1. CaK₄O₁₂U₃ in Im3̄m, #229: r2SCAN meta-GGA Vzz(K) 0.36 ×10²¹ V/m², K-site field-gradient asymmetry parameter 0.00, K quadrupolar coupling constant CQ (absolute value) 0.521 MHz, highest pure quadrupole resonance frequency of potassium 0.261 MHz, Vzz(Ca) 0.00 ×10²¹ V/m², Vzz(U) 33.2 ×10²¹ V/m²
2. CuC₅O₂N₂H₃Br in Pmc2₁, #26: r²SCAN+rVV10 Vzz(Cu) -3.19 ×10²¹ V/m², Cu-site field-gradient asymmetry parameter 0.52, Cu quadrupolar coupling constant CQ (absolute value) 17.0 MHz, highest pure quadrupole resonance frequency of copper 8.87 MHz, Vzz(O) -10.6 ×10²¹ V/m², O-site field-gradient asymmetry parameter 0.80
3. C₃H₄LiN₇O in P1̄, #2: r²SCAN+rVV10 Vzz(Li) 0.068 ×10²¹ V/m², Li-site field-gradient asymmetry parameter 0.60, Li quadrupolar coupling constant CQ (absolute value) 0.066 MHz, highest pure quadrupole resonance frequency of lithium 0.035 MHz, Vzz(O) -10.8 ×10²¹ V/m², O-site field-gradient asymmetry parameter 0.96
4. CuIn₃Sc₈ in P6₃mc, #186: r2SCAN meta-GGA Vzz(Cu) 2.30 ×10²¹ V/m², Cu-site field-gradient asymmetry parameter 0.00, Cu quadrupolar coupling constant CQ (absolute value) 12.3 MHz, highest pure quadrupole resonance frequency of copper 6.13 MHz, Vzz(In) 3.87 ×10²¹ V/m², In-site field-gradient asymmetry parameter 0.92
5. KLaLiTe₄ in P4/nmm, #129: r²SCAN+rVV10 Vzz(K) 0.95 ×10²¹ V/m², K-site field-gradient asymmetry parameter 0.00, K quadrupolar coupling constant CQ (absolute value) 1.38 MHz, highest pure quadrupole resonance frequency of potassium 0.691 MHz, Vzz(Li) -0.01 ×10²¹ V/m², Vzz(La) 0.91 ×10²¹ V/m²
6. GeTe₃TlV in P2₁/m, #11: r²SCAN+rVV10 Vzz(V) 2.61 ×10²¹ V/m², V-site field-gradient asymmetry parameter 0.47, V quadrupolar coupling constant CQ (absolute value) 3.28 MHz, highest pure quadrupole resonance frequency of vanadium 0.686 MHz
7. HO₄STl in P2₁/m, #11: r2SCAN meta-GGA Vzz(S) -3.88 ×10²¹ V/m², S-site field-gradient asymmetry parameter 0.79, S quadrupolar coupling constant CQ (absolute value) 6.51 MHz, highest pure quadrupole resonance frequency of sulfur 3.58 MHz
8. Ca₂N in R3̄m, #166: r²SCAN+rVV10 Vzz(Ca) 0.71 ×10²¹ V/m², Ca-site field-gradient asymmetry parameter 0.00, Ca quadrupolar coupling constant CQ (absolute value) 0.702 MHz, highest pure quadrupole resonance frequency of calcium 0.150 MHz, Vzz(N) 1.39 ×10²¹ V/m², N-site field-gradient asymmetry parameter 0.00